Computed values

| Crystal | Space group | System | Theory | Remark | Result |
|---|---|---|---|---|---|
| Na4H8InBO8Cl2 | P-4m2 | - | G0W0+BSE | - | binding energy of the first direct exciton 1.265 eV; excitation energy of the lowest-lying bright excitonic state 5.862 eV; BSE refractive index at 589 nm 1.580 |
| Ni2PtCo2 | C2/m | - | EAM (force field) | without LO-TO splitting | maximum zone-center phonon frequency (no LO-TO splitting) 282 1/cm |
| AlRh4Ca2Si3 | C222 | arsenic on the silicon site (4-fold site), substituted fraction x = 1/9 | PBEsol | doubtful: it relaxed to a cell whose proportions differ from the given one's by over 8% | substitution energy E_sub 0.31 eV |
| CoRuSr2Si2 | P-4m2 | neutral strontium vacancy, supercell size: 24 atoms | HSE06 | - | density of states N(E) averaged over approximately EF ± 0.4 eV 0.375 states/eV per atom |
| Ga2MgCa | P4/mmm | aluminum on the magnesium site, substituted fraction x = 1/8 | r2SCAN | doubtful | substitution energy E_sub 0.36 eV |
| VNb4C5 | C2/m | silicon on the carbon site (next to 4 Nb and 2 V), substituted fraction x = 1/15 | HISS | - | density of states N(E) averaged over approximately EF ± 0.4 eV 0.244 states/eV per atom |
| InTeS2(11-20) surface | R-3m | thickness t = 5.7 Å | r2SCAN | doubtful: the k-mesh, or the interpolation on it, may be too coarse | density of states N(E) averaged over approximately EF ± 0.2 eV 0.282 states/eV per atom |
| Bi3GaAg3S8 | R-3m | neutral oxygen in an interstitial position, supercell size: 30 atoms | r2SCAN | - | maximum atomic displacement in the host lattice 0.551 Å |
| Al4AuPtBa2(010) surface | Amm2 | thickness t = 4.3 Å | r2SCAN | - | vacuum work function 1.98 eV |
| Zn4Ir4Y3LaCa4 | C2 | - | r2SCAN | - | average volume per atom 23.3 A^3/atom |
| Cu7Rh3(110) surface | C2/m | thickness t = 3.5 Å | HSE06 | - | calculated VBM–CBM gap 0.00 eV |
| ZrNi2Ge2(100) surface | I4/mmm | thickness t = 3.8 Å | HSE06 | - | calculated VBM–CBM gap 0.00 eV |
| Sn4NbTa | I4/mcm | lead on the tin site, substituted fraction x = 1/16 | LDA | - | density of states N(E) averaged over approximately EF ± 0.4 eV 0.600 states/eV per atom |
| GaCo3Y4 | Pmm2 | - | HSE06 | - | density of states N(E) averaged over approximately EF ± 0.4 eV 0.578 states/eV per atom; degree of spin polarisation around EF -17.98 %; maximum site-projected spin moment 1.727 Bohr magnetons |
| Nb3Se2 | I4/mmm | - | LDA | - | lowest zone-center optical phonon frequency (negative if imaginary) 61.23 1/cm |
| Zn3V2O8 | Cmce | P substituting for Zn (site 1 of 2), 1 in 6 | PBEsol | - | net magnetic moment of the simulation cell (spin only) 3 Bohr magnetons; maximum site-projected spin moment 0.938 Bohr magnetons |